| Formula | Symmetry | Theory | Remark | Result |
|---|---|---|---|---|
| Nb2ZrMoO8 | Pmm2 | PET-OMat-S (machine-learned potential) | - | shear modulus (Hill average) 111.1 GPa; Young's modulus (Hill average) 276.9 GPa; Poisson's ratio (Hill average) 0.246; longitudinal speed of sound in a polycrystal 7.184 km/s; transverse speed of sound in a polycrystal 4.167 km/s; elastic Debye temperature 622.1 K |
| InTe | R3m | PET-OMat-S+D3(BJ) (machine-learned potential) | - | shear modulus (Hill average) 13.03 GPa; Young's modulus (Hill average) 33.20 GPa; elastic constant C11 50.78 GPa; elastic constant C12 18.49 GPa; elastic constant C13 12.89 GPa; elastic constant C33 35.16 GPa |
| TiAgPt₂ | P4/mmm | EAM (force field) | - | shear modulus (Hill average) 44.43 GPa; Young's modulus (Hill average) 123.3 GPa; elastic constant C11 214.2 GPa; elastic constant C12 159.1 GPa; elastic constant C13 169.1 GPa; elastic constant C33 225.5 GPa |
| FeNi7 | Fm-3m | EAM (force field) | - | shear modulus (Hill average) 78.10 GPa; Young's modulus (Hill average) 203.3 GPa; elastic constant C11 223.7 GPa; elastic constant C12 144.1 GPa; elastic constant C44 122.3 GPa; Poisson's ratio (Hill average) 0.301 |
| Ca₃CSe | Pm-3m | GGA-PBEsol | doubtful | shear modulus (Hill average) 40.73 GPa; Young's modulus (Hill average) 96.18 GPa; elastic constant C11 122.2 GPa; elastic constant C12 14.20 GPa; elastic constant C44 33.68 GPa; Poisson's ratio (Hill average) 0.181 |
| Al₂AsSb | P3m1 | GGA-PBE | - | shear modulus (Hill average) 32.15 GPa; Young's modulus (Hill average) 81.00 GPa; elastic constant C11 102.5 GPa; elastic constant C12 36.48 GPa; elastic constant C13 26.63 GPa |
| ScInN₂ | R-3m | PET-MAD-S 1.6 (machine-learned potential) | - | shear modulus (Hill average) 114.6 GPa; Young's modulus (Hill average) 287.2 GPa; elastic constant C11 386.5 GPa; elastic constant C12 110.0 GPa; elastic constant C13 94.79 GPa; elastic constant C33 373.9 GPa |
| Sn₃Si₇ | R3m | PET-OMat-S (machine-learned potential) | - | shear modulus (Hill average) 40.78 GPa; Young's modulus (Hill average) 100.7 GPa; elastic constant C11 121.0 GPa; elastic constant C12 36.99 GPa; elastic constant C13 29.63 GPa; elastic constant C33 134.5 GPa |